We ran LAK on r2SCAN geometries on an In atom (bonded to 4 O at 2.01 to 2.15 Å) in amorphous mixed oxide of indium, gallium and zinc in the atomic proportions 10:1:1 (defect-free, quenched sample 3) (remark: such values missed their lab check, which had only other elements; a learned potential made the glass; the sign means little, as η is near 1) and found that its ¹¹⁵In C_Q is 290 MHz.